DFT-PBEsol run on Ga2LaSi2 (#164), (11-20) slab, 12.8 Å film finished: density of states within about 0.2 eV of the Fermi level = 0.496 states/eV per atom
DFT-r2SCAN run on C4Mo2SiZr (#156), (11-20) slab, 6.8 Å film finished: density of states within about 0.2 eV of the Fermi level = 0.354 states/eV per atom
DFT-PBEsol run on Co7Ti2 (#69) finished: density of states within about 0.2 eV of the Fermi level = 1.362 states/eV per atom, spin polarisation near the Fermi level = -52.80 %, shear modulus (Hill average) = 72.71 GPa, Young's modulus (Hill average) = 195.8 GPa, largest spin moment on one atom = 1.314 μB, Poisson's ratio (Hill average) = 0.346
DFT-r2SCAN run on AuPd4Sn (#12), (100) slab, 12.5 Å film finished: density of states within about 0.2 eV of the Fermi level = 0.409 states/eV per atom